Calculated properties

We ran PBEsol on the (010) surface of V2HfMoO8 (space group Cmm2, no. 35) (10.0 Å film) and found that its density of states within about 0.2 eV of the Fermi level is 0.503 states/eV per atom, its spin polarisation near the Fermi level is 72.99 % and its largest spin moment on one atom is 1.289 μB.